According to r2SCAN+rVV10, BaSr3Pd2 (C2/m) has a Bader partial charge averaged over Ba sites of 0.89 e, a Bader partial charge averaged over Sr sites of 0.76 e and a Bader partial charge averaged over Pd sites of -1.59 e.
At the DFT (r2SCAN) level, NbV$_{2}$Ru$_{3}$ (Pmma, #51) shows a Bader partial charge averaged over Nb sites of 1.24 e, a Bader partial charge averaged over V sites of 1.05 e and a Bader partial charge averaged over Ru sites of -1.11 e.
According to DFT (r2SCAN), Ce$_{4}$PaS$_{10}$ (I4/m, #87) has a Bader partial charge averaged over Ce sites of 1.98 e, a Bader partial charge averaged over Pa sites of 2.38 e and a Bader partial charge averaged over S sites of -1.03 e.
At the DFT (r2SCAN) level, Hf$_{3}$Ni$_{2}$AuZn$_{3}$ (P$\bar{6}$2m, #189) shows a Bader partial charge averaged over Hf sites of 1.63 e, a Bader partial charge averaged over Ni sites of -1.40 e, a Bader partial charge averaged over Au sites of -1.32 e and a Bader partial charge averaged over Zn sites of -0.25 e.
According to DFT (r2SCAN), Sr$_{3}$Au$_{4}$In$_{2}$ (C2/m, #12) has a Bader partial charge averaged over Sr sites of 1.42 e, a Bader partial charge averaged over Au sites of -1.13 e and a Bader partial charge averaged over In sites of 0.13 e.
At the r2SCAN+rVV10 level, Cd(HSO$_{4}$)$_{2}$ (P2$_{1}$/c, #14) shows a Bader partial charge averaged over Cd sites of 1.51 e, a Bader partial charge averaged over H sites of 0.68 e, a Bader partial charge averaged over S sites of 4.08 e and a Bader partial charge averaged over O sites of -1.38 e.
According to r2SCAN+U, Ga$_{2}$Cr$_{4}$O$_{9}$ (P$\bar{3}$c1, #165) has a Bader partial charge averaged over Ga sites of 2.00 e, a Bader partial charge averaged over Cr sites of 1.87 e and a Bader partial charge averaged over O sites of -1.28 e.
According to DFT (r2SCAN), YNi$_{2}$Al (R$\bar{3}$m, #166) has a Bader partial charge averaged over Y sites of 1.66 e, a Bader partial charge averaged over Ni sites of -1.59 e and a Bader partial charge averaged over Al sites of 1.52 e.
At the DFT (r2SCAN) level, SrMgAgZn$_{2}$ (Imm2, #44) shows a Bader partial charge averaged over Sr sites of 1.36 e, a Bader partial charge averaged over Mg sites of 1.38 e, a Bader partial charge averaged over Ag sites of -1.27 e and a Bader partial charge averaged over Zn sites of -0.74 e.
According to r2SCAN+rVV10, Pu$_{3}$BrCl$_{7}$ (P3m1, #156) has a Bader partial charge averaged over Pu sites of 1.88 e, a Bader partial charge averaged over Br sites of -0.67 e and a Bader partial charge averaged over Cl sites of -0.71 e.
At the DFT (r2SCAN) level, LiCe2NiS5 (Cmc21) shows a Bader partial charge averaged over Li sites of 0.90 e, a Bader partial charge averaged over Ce sites of 1.94 e, a Bader partial charge averaged over Ni sites of 0.73 e and a Bader partial charge averaged over S sites of -1.10 e.
At the DFT (r2SCAN) level, Sc$_{5}$As$_{2}$ (C2/c, #15) shows a Bader partial charge averaged over Sc sites of 0.92 e and a Bader partial charge averaged over As sites of -2.31 e.